Calculated properties

amorphous indium-gallium oxide (2:1 In:Ga), O atom (of a hydroxyl; neighbours In at 2.10 Å (which has 6 O), In at 2.12 Å (6 O); H at 0.982 Å; 0.98 Å from the defect) at interstitial H (charge +1; as a hydroxyl; nearest metals In at 2.5 Å, In at 2.5 Å, In at 2.6 Å, In at 2.9 Å and Ga at 3.0 Å) | r²SCAN with a full core hole (remark: such values missed their lab check; a learned potential made the glass) | shift of the onset of the O K-edge absorption (relative to the same atom without the defect): 1.32 eV | shift of the centroid of the O K-edge absorption (relative to the same atom without the defect): 0.71 eV
baddeleyite-type hafnium oxide, Sr–Li complex (Sr_Hf–Li_i), net spin 0 μB at charge +1 and 1 μB at charge 0 | HISS (remark: one charge is never the lowest (negative U); this method missed its lab check) | transition level above valence band (+1/0): 1.87 eV | transition level below conduction band (+1/0): 4.70 eV
the reaction MoH2Cp2* → MoH2(Cp)* + (Cp)* on Mo(110) precovered with 11.4 O per nm², 1.75 nm² cell | r²SCAN+rVV10//rev-vdW-DF2 (remark: the same calculation in rev-vdW-DF2 missed its lab check on clean surfaces' barriers; the layer has a lower arrangement that the search missed; the barrier may be far too high, as the path may not begin at the reactant's lowest pose; the saddle has no imaginary mode on a rigid slab; the layer rearranges into a higher form than its reference, and a lower one may exist; the clean surface was searched harder than the layer) | energy of the transition state less that on the clean surface, both relative to the gas: 2.87 eV
the gas-phase protolysis MoO2I2 + CH3CH(CH3)OH → MoO2(CH3CH(CH3)O)I + HI | ωB97M-V//ωB97X-D3(BJ) (remark: this method missed its lab check on activation energies) | activation enthalpy at 298 K (from separated reactants, singlet path): 29.2 kJ/mol
the reaction AlClI2* → AlClI* + I* on Al-terminated Ni2Al3(10-11) | rev-vdW-DF2 | Al-I distance in the transition state (breaking bond): 3.61 Å | magnitude of the transition state's imaginary frequency (rigid slab): 51 cm-1 | net Bader charge on the adsorbate in the transition state: -1.38 e | zero-point correction to the forward barrier: -0.01 eV
hexagonal La2O3 in P-3m1, Cu on La's site, charge +2, spin 1, about C1 symmetry, nucleus: La with 7 O at 2.33 to 2.78 Å, 2.78 Å from the atom with the most spin, mean of 2 alike | DD-PBE0 on HSE06 geometries (remark: a lower, rearranged state exists; the isotropic part lacks core polarization) | isotropic ¹³⁹La hyperfine coupling a: -6.17 MHz | axial ¹³⁹La hyperfine coupling b (A∥ = a + 2b): -0.57 MHz
gaseous HCHO, name: formaldehyde | binary-encounter-Bethe (BEB) theory on G0W0 levels//ωB97X-D3(BJ) (remark: not checked against measurements) | total electron-impact ionization cross section at 12 eV: 0.0701 Å² | total electron-impact ionization cross section at 15 eV: 0.306 Å² | total electron-impact ionization cross section at 20 eV: 0.998 Å² | total electron-impact ionization cross section at 30 eV: 2.31 Å² | total electron-impact ionization cross section at 50 eV: 3.57 Å² | total electron-impact ionization cross section at 70 eV: 3.98 Å²
H-decorated O vacancy near the interface of amorphous La2O3 on amorphous SiO2, 3.1 Å into the amorphous La2O3 from interface 1 | DFT-r2SCAN (remark: one site in one model; a metastable level in HSE06; the passivant doesn't stay bonded at the defect; includes a wider rearrangement of the stack; its depth differs with its charge; the same calculation in HSE06 missed its lab check) | transition level above valence band of amorphous La2O3 (+2/+1): 1.41 eV